DFT results

crystal, symmetry, system, theory, remark, result
oxygen at an interstitial site near the junction of monoclinic-phase HfO₂(001) and amorphous SiO₂, -, "6.3 Å into the monoclinic HfO2 from interface 1, bonded to 3 Hf + 1 O at charge +2, bonded to 3 Hf at charge -2", r2SCAN, one site in one model; the same calculation in HSE06 missed its lab check, +2/0 transition energy with respect to the valence-band top of monoclinic HfO₂ 0.65 eV
Al6 Re1, Cmcm, "vacant Al site next to an interstitial O atom, vacancy on the 8f Al site, in a hole beside the vacant site", r2SCAN, not checked against measurements, "formation energy relative to that of another arrangement of the same pair -0.10 eV; formation energy above that of the most favorable O site, at the Al-rich extreme where the formation energy of a native defect falls to zero 1.50 eV; formation energy above that of the most favorable O site, at the Re-rich extreme where the formation energy of a native defect falls to zero 1.05 eV; defect formation energy relative to the lowest-energy O site, with chemical potentials halfway between their extremes 1.27 eV"
"transfer of one hydrogen atom from SiH₂I₂* to the surface, leaving SiHI₂*, on NiSi(111) (Ni/Si-terminated, 2.6 preadsorbed PF₃/nm²)", -, 1.16 nm² cell, harmonic transition-state theory on optB88-vdW//rev-vdW-DF2, "the same calculation in rev-vdW-DF2 missed its lab check on clean surfaces' barriers; an adsorbed state may be short-lived; the barrier may be too high, as the path starts above the reactants' lowest state; the layer rearranges into a higher form than its reference, and a lower one may exist", "log10(k_rev/s⁻¹) at 300 °C, per site at unit coverages -4.7"
"initially bare ZrN(100), after replacing 7.2 N per nm² by O", -, "removal of one surface atom as Zr(g), 0.84 nm² cell", r2SCAN+rVV10, not checked against measurements; an upper bound, "E_rem, lowest value among the sites found, any ligands sourced from the surface 6.83 eV"